First-principles data

formula  space group  theory  remark  room-temperature resistivity [micro-ohm cm]
ZrIn₂Zn  I4/mmm  GGA-PBEsol  -  28.9
NbCu₂Ag  P4/mmm  r²SCAN  doubtful  26.0